{"compound": "AlRu", "space_group": "Pm3̄m", "system": "randomly distributed substitutional Mg on Ru sites, 11.8 defects per 100 lattice sites, i.e. 24% of the Ru sublattice", "method": "DFT (PBEsol)", "root-mean-square displacement of the atoms from their lattice sites [Å]": 0.16, "largest principal strain against the perfect crystal at equal volume (in any cell, uncertain by up to 2 points) [%]": 0.4}